DFT results

formula	space group	system	expt.	method	computed band gap [eV]
ZrSn4S8Se2	P3m1	-	-	HSE06@PBE	1.4
ordered GeS0.5Te0.5	Pm	(100) biaxial strain, ε = +1.6%	-	PW91	0.4
4H-SiC	-	-	band gap = 3.26 eV (4H, below 5 K)	HSE06@PBE	3.2
PtPdSi2	Pmn21	(001) biaxial strain, ε = -1.6%	-	LDA	0.0
MgCd3S4	Amm2	-	-	PBE0@PBE	3.1
LiBiHfTiO6	F-43m	-	-	HSE03	2.3
KAlSTe	Pmm2	at 1.5 GPa	-	r²SCAN+rVV10	0.3
CoZnAsBr	R3m	(0001) plane strained biaxially by +2.4%, remaining dimensions unchanged	-	PBE	0.0